Calculated properties

Calculations on indium titanate (Pnma, No. 62) with r2SCAN+rVV10 yield a Fröhlich coupling constant for electrons of 1.23, a large electron polaron binding energy of 91.4 meV, a m_p* (large electron polaron) of 0.396 m₀, a static dielectric constant used in the polaron calculation of 22.3 and an average LO phonon energy of 73 meV.

With DFT (r2SCAN), we obtain for beta-B2O3 (Cmc21) a Fröhlich coupling constant for electrons of 1.39, a large electron polaron binding energy of 219.6 meV, a m_p* (large electron polaron) of 0.818 m₀, a Fröhlich coupling constant for holes of 3.64, a high-frequency dielectric constant ε_∞ used in the polaron model of 2.89 and a static dielectric constant used in the polaron calculation of 6.2.